DFT-PBE gives the barium aluminum hafnium oxide BaAl2HfO6 [P4/mmm] (remark: without LO-TO splitting) a highest zone-center phonon of 857 cm⁻¹. optB88-vdW gives the tungsten molybdenum rhenium sulfide W2MoReS8 [P3m1] ((11-20) plane strained biaxially by +0.8%) a calculated band gap of 0.00 eV. DFT-PBEsol predicts that the strontium hafnium tin oxide Sr2HfSnO6 [I4/m] has a lattice constant a of 5.698 Å, a lattice constant c of 8.221 Å, a density of 7.073 g/cm³, a mean distance to the nearest neighbour of 2.164 Å, a shortest distance from Hf to its first shell of neighbours of 2.052 Å and a longest distance from Hf to its first shell of neighbours of 2.058 Å. DFT (LDA) gives intermetallic MnFe2Ni3 [P4/mmm] ((001) plane strained biaxially by +1.6%, remaining dimensions unchanged) a density of states within about 0.2 eV of the Fermi level of 1.205 states/eV per atom, a spin polarisation near the Fermi level of -19.73 %, a largest spin moment on one atom of 2.239 μB, an energy relative to the unstrained cell of 8.875 meV/atom and a mean in-plane stress, positive in tension of 8.202 GPa. DFT-PBE predicts that intermetallic TaNb2Ru9 [P4/mmm] (-0.8% strain applied along the [110] axis) has a lattice constant a of 3.877 Å, a lattice constant c of 11.74 Å, a density of 12.01 g/cm³, a mean distance to the nearest neighbour of 2.730 Å, a shortest distance from Ta to its first shell of neighbours of 2.730 Å and a longest distance from Ta to its first shell of neighbours of 2.756 Å. DFT-PBE gives ordered ZnS0.5Se0.5 [P3m1] ((0001) plane strained biaxially by -3%) a lattice constant a of 3.830 Å, a lattice constant c of 6.598 Å, a density of 4.791 g/cm³, a mean distance to the nearest neighbour of 2.365 Å, a shortest distance from Zn to its first shell of neighbours of 2.346 Å and a longest distance from Zn to its first shell of neighbours of 2.476 Å. DFT-PBE gives the calcium zirconium tin carbide Ca3Zr3Sn2C2 [P-4m2] ((100) plane strained biaxially by +1%) a density of states within about 0.2 eV of the Fermi level of 0.544 states/eV per atom, an energy relative to the unstrained cell of 2.485 meV/atom and a mean in-plane stress, positive in tension of 1.783 GPa. Experimentally, SiC (F-43m) has a = 4.36 Å (3C, 300 K) and a density of 3.21 g/cm³ (β, cubic, theoretical). DFT-PBEsol predicts that 3C-SiC [F-43m] has a lattice constant a of 4.356 Å, a density of 3.222 g/cm³, a mean distance to the nearest neighbour of 1.886 Å, a shortest distance from C to its first shell of neighbours of 1.886 Å and a longest distance from C to its first shell of neighbours of 1.886 Å. DFT-PBEsol gives HfTi2Nb2N5 [R3m] a volume of 10.2 Å³ per atom. PBE+U gives the lutetium gadolinium iron silicide Lu2GdFe7Si2 [P63/mmc] a volume of 14.9 Å³ per atom. GW (G₀W₀@PBE) gives InGaAlP3 [Cm] (-4.5% uniaxial strain along [010], other dimensions held) a calculated band gap of 1.73 eV. In the lab, Rb (Im-3m) shows a plasma energy of 3.65 eV (from optical plasma edge, core polarisation neglected). revPBE predicts that body-centered cubic Rb has a density of states within about 0.2 eV of the Fermi level of 0.739 states/eV per atom, a mean Fermi velocity of 8.471 10⁵ m/s, a Drude plasma energy (mean over directions) of 4.376 eV and a resistivity times mean free path, ρλ (mean over directions) of 22.81 10⁻¹⁶ Ω m². DFT (LDA) predicts that Pt2Mo-type VNi2 (+4.5% strain applied along the [100] axis) has a calculated band gap of 0.00 eV. DFT-PBE gives ordered ZrSi0.75Ge0.25 [P2/m] a density of 5.817 g/cm³, a mean distance to the nearest neighbour of 2.734 Å, a lattice constant a of 5.006 Å, a lattice constant b of 3.965 Å, a lattice constant c of 7.576 Å and a β of the conventional cell of 97.94 °. GLLB-SC predicts that ScGe2SbTe5 [P3m1] (-1% biaxial strain in the (0001) plane) has a calculated smallest direct gap of 0.707 eV. DFT (r2SCAN) gives ordered W0.5Mo0.5O3 [Pmm2] (remark: doubtful) an electron effective mass of 0.24 electron masses. DFT-PBE gives the tantalum tungsten molybdenum phosphide TaWMoP3 [R3] a resistivity times mean free path, ρλ (along c) of 8.547 10⁻¹⁶ Ω m². SCAN predicts that a sheet of InS has an ionization energy of 6.62 eV. DFT (LDA) gives a freestanding sheet of Bi1 S1 Sb1 Te2 (remark: doubtful) an ionization energy of 5.94 eV. DFT (r2SCAN) gives the yttrium scandium aluminum oxide YScAl2O6 [P21/c] (under 7.5 GPa) an electron effective mass of 0.55 electron masses. DFT-PBEsol predicts that Al6 As5 P1 [P3m1] has a lowest optical phonon at the zone centre (negative if imaginary) of 45.82 cm⁻¹, a mean electronic relative permittivity of 9.342 and a long-wavelength refractive index (mean over directions) of 3.057. PET-OMat-S (machine-learned potential) gives C1 Ge1 Si2 [I-42d] ((100) plane strained biaxially by +1.5%, remaining dimensions unchanged) an energy relative to the unstrained cell of 6.109 meV/atom and a mean in-plane stress, positive in tension of 4.185 GPa. DFT-PBEsol predicts that the titanium niobium chromium nitride Ti2Nb3CrN6 [P3m1] (-1% strain applied along the [11-20] axis) has a calculated band gap of 0.00 eV. DFT-PBE gives intermetallic LaMnCo [Imma] a calculated band gap of 0.00 eV. rigid-ion Morse (force field) predicts that ordered Mg0.6Zn0.4O [R-3m] ((0001) plane strained biaxially by -3%) has an energy relative to the unstrained cell of 20.65 meV/atom and a mean in-plane stress, positive in tension of -12.44 GPa. DFT-PBE predicts that a freestanding sheet of S2 Sb2 Sn1 Te2 (biaxially strained in plane by +1%) (remark: doubtful) has an electron affinity of 4.23 eV. Measurements on unstrained Ni3Fe (Cu3Au type (L1_2), Pm-3m) find an ordered moment of 2.97 μB (for Fe, 298 K, neutron diffraction and magnetization). DFT (LDA) gives Ni3Fe [R-3m] (+1% biaxial strain in the (11-20) plane, other dimensions held) a density of states within about 0.2 eV of the Fermi level of 1.196 states/eV per atom, a mean Fermi velocity of 2.728 10⁵ m/s, a spin polarisation near the Fermi level of -71.65 % and a largest spin moment on one atom of 2.621 μB. DFT-PBE predicts that Hf1 O6 Si2 [C222] has a calculated smallest direct gap of 5.232 eV. PET-OMAD-S (machine-learned potential) gives LaPtZnGa [R3m] a lowest optical phonon at the zone centre (negative if imaginary) of 94.61 cm⁻¹. PBE+D3(BJ) predicts that In4Te2SeS [P3m1] (+1.5% biaxial strain in the (0001) plane) has a strain normal to the (0001) plane of -1.174 %. In the lab, unstrained TaC (rock salt, Fm-3m) shows a bulk modulus of 283 GPa (single crystal, from measured single-crystal elastic constants). PET-OMat-S (machine-learned potential) predicts that the tantalum carbide TaC [Fm-3m] (in the VC lattice) has a bulk modulus of 801 GPa. DFT-PBEsol gives the lanthanum ruthenium silicide LaRuSi [P4/nmm] ((001) plane strained biaxially by -3%) a lowest optical phonon at the zone centre (negative if imaginary) of 100.8 cm⁻¹.